Simulation summary

an N vacancy plus H close to the interface between Si3N4 and a polar face of Al0.25Ga0.75N (1.4 Å deep in a-Si3N4 on N-face Al0.25Ga0.75N (000-1), interface 2) was studied in TASK (remark: one site in one model; one charge is only metastable; the passivant doesn't stay bonded at the defect; its depth differs with its charge; the same calculation in HSE06 missed its lab check), where its +2/+1 CTL relative to the Al0.25Ga0.75N VBM equals 4.58 eV.